First-principles data

[DD-r2SCAN] quartz (silica) (P3221), pair made of Sn on the Si site and S on the O site, M_tot = 0 μ_B at q = +2, M_tot = 1 μ_B at q = +1, metastable state at q = +1 (remark: it has rearranged away from the named sites; one charge is never the lowest (negative U); such values missed their lab check): E_em for electron capture at q = +2 (vertical, if radiative) = 4.59 eV, E_opt (vertical), electron photoionization to the conduction band from charge +1 = 8.92 eV, vertical emission energy for radiative hole capture at charge state +1 = 1.66 eV, vertical absorption energy for exciting a valence band electron to the defect at charge +2 = 5.99 eV
[HSE06] beta-gallium oxide, pair made of a missing Ga atom and Ca on the Ga site, at Ga sites with 4 O neighbors (average 1.84 Å) and 6 O neighbors (average 2.00 Å), spin moment 2 μB in the 0 charge state and 1 μB in the -1 charge state (remark: the same atoms are lower as another defect; the host also self-traps holes; such energies were too low in their lab check): vertical emission energy for radiative hole capture at charge state -1 = 0.56 eV, vertical absorption energy for exciting a valence band electron to the defect at charge 0 = 3.01 eV
[HSE06] monoclinic hafnium oxide (P21/c), pair made of interstitial H and Ba on the Hf site, M_tot = 1 μ_B at q = 0, M_tot = 0 μ_B at q = -1, metastable state at q = -1 (remark: one charge is never the lowest (negative U); the host also self-traps holes; such energies were too low in their lab check): vertical emission energy for radiative hole capture at charge state -1 = 0.17 eV, vertical absorption energy for exciting a valence band electron to the defect at charge 0 = 3.00 eV
[HISS] hexagonal lanthanum oxide, vanadium on the La site, overall spin moment 2 μB when the defect charge is 0, 3 μB when it is -1 (remark: the host also self-traps holes; such values missed their lab check): vertical emission energy for radiative hole capture at charge state -1 = 2.25 eV
[HISS] diamond cubic Si (Fd-3m), B on Si's site next to Ga on Si's site, net spin 0 μB at charge 0 and 1 μB at charge -1 (remark: the spin is unsure; such values missed their lab check): E_em for electron capture at q = 0 (vertical, if radiative) = 0.52 eV, E_opt (vertical), electron photoionization to the conduction band from charge -1 = 1.33 eV, vertical emission energy for radiative hole capture at charge state -1 = 0.09 eV, vertical absorption energy for exciting a valence band electron to the defect at charge 0 = 0.90 eV
[r2SCAN] wurtzite gallium nitride, pair made of a missing Ga atom and Fe on the Ga site, overall spin moment 3 μB when the defect charge is +1, 2 μB when it is 0 (remark: the spin is unsure; may be a broken-symmetry spin state; such energies were too low in their lab check): E_em for electron capture at q = +1 (vertical, if radiative) = 1.89 eV, vertical absorption energy for exciting a valence band electron to the defect at charge +1 = 0.48 eV
[HISS] HZO (Pc), Au on the Hf site, overall spin moment 0 μB when the defect charge is +1, 1 μB when it is 0 (remark: such values missed their lab check): E_em for electron capture at q = +1 (vertical, if radiative) = 2.82 eV, E_opt (vertical), electron photoionization to the conduction band from charge 0 = 6.39 eV
[HISS] zinc-blende gallium arsenide, Mo on the Ga site, overall spin moment 1 μB when the defect charge is 0, 0 μB when it is -1 (remark: the spin is unsure; such values missed their lab check): E_em for electron capture at q = 0 (vertical, if radiative) = 0.18 eV, E_opt (vertical), electron photoionization to the conduction band from charge -1 = 0.33 eV, vertical emission energy for radiative hole capture at charge state -1 = 1.39 eV, vertical absorption energy for exciting a valence band electron to the defect at charge 0 = 1.53 eV
[DD-r2SCAN] monoclinic zirconia, Tc on the Zr site, overall spin moment 1 μB when the defect charge is +2, 2 μB when it is +1 (remark: the host also self-traps holes; such values missed their lab check): vertical emission energy for radiative hole capture at charge state +1 = 0.43 eV, vertical absorption energy for exciting a valence band electron to the defect at charge +2 = 2.43 eV
[DD-r2SCAN] anatase titanium dioxide, Co on the Ti site, M_tot = 1 μ_B at q = 0, M_tot = 2 μ_B at q = -1, metastable state at q = -1 (remark: the same atoms are lower as another defect; a lower electronic state was found; such values missed their lab check): E_em for electron capture at q = 0 (vertical, if radiative) = 1.38 eV, E_opt (vertical), electron photoionization to the conduction band from charge -1 = 3.33 eV
[DD-r2SCAN] wurtzite aluminum nitride (P63mc), pair made of a missing N atom and Si on the Al site, M_tot = 1 μ_B at q = +3, M_tot = 0 μ_B at q = +2, metastable state at q = +3 (remark: one charge is never the lowest (negative U); the pair isn't bound at some charges; such values missed their lab check): E_em for electron capture at q = +3 (vertical, if radiative) = 4.41 eV, vertical absorption energy for exciting a valence band electron to the defect at charge +3 = 2.24 eV
[r2SCAN] cubic yttrium oxide (Ia-3), Hf on the Y site, at the Y site with 6 O neighbors (average distance 2.28 Å), spin moment 0 μB in the +1 charge state and 1 μB in the 0 charge state, with the +1 charge state in a metastable structure (remark: the host also self-traps holes; such energies were too low in their lab check): vertical emission energy for radiative hole capture at charge state 0 = 3.11 eV